optB88-vdW on rev-vdW-DF2 geometries gives an ordered monolayer of C6H6O (R-OH → RO* + ½ H2, R = phenyl) on unmodified copper (111) (remark: this kind of calculation missed its lab check) an optimal packing density among 3.64, 4.55 and 5.21 (lowest energy per molecule) of 4.55 molecules/nm².